Calculated properties

According to r²SCAN+rVV10//rev-vdW-DF2, the reaction 2 Ru(dmbd)(CO)3(g) + Si3H8(g) → Ru2Si3(s) + 6 C2H2(g) + 6 CO(g) + 8 H2(g) (dmbd: 2,3-dimethylbutadiene) (remark: this method missed its lab check, putting depositions too far uphill) has an electronic reaction energy of 18.72 eV, a reaction free energy with each gas at 1 bar (200 °C) of 5.81 eV, a reaction free energy with each gas at 1 bar (300 °C) of 3.51 eV and a reaction free energy with each gas at 1 bar (400 °C) of 1.21 eV.